Calculated properties

TiGa2 [I41/amd], (001) surface, sites: 2; the study of adsorption in the RPA (on RPBE's orbitals and structures); E_top − E_other for CO (RPA, most favorable other site) -0.32 eV
Ca3Pd4Si4 (001) [Immm]; the study of adsorption in the RPA (on RPBE's orbitals and structures); E_top − E_other for CO (RPA, most favorable other site) 0.63 eV
dimolybdenum carbide (10-11) [P-31m]; the study of adsorption in the RPA (on RPBE's orbitals and structures); E_top − E_other for CO (RPA, most favorable other site) 0.59 eV
Rh2V3 (001) [I4/mmm]; the study of adsorption in the RPA (on RPBE's orbitals and structures); E_top − E_other for CO (RPA, most favorable other site) -0.25 eV; RPA site energy difference for adsorbed H (atop minus most favorable other site) 0.08 eV
B2 GaNi (110) [Pm-3m]; the study of adsorption in the RPA (on RPBE's orbitals and structures); E_top − E_other for CO (RPA, most favorable other site) -0.27 eV; RPA site energy difference for adsorbed H (atop minus most favorable other site) 0.25 eV
Re3Ni [P63/mmc], (0001) surface; the study of adsorption in the RPA (on RPBE's orbitals and structures); E_top − E_other for CO (RPA, most favorable other site) -0.33 eV
cubic Pt3Zr (111); the study of adsorption in the RPA (on RPBE's orbitals and structures); E_top − E_other for CO (RPA, most favorable other site) -0.04 eV; RPA site energy difference for adsorbed H (atop minus most favorable other site) 0.23 eV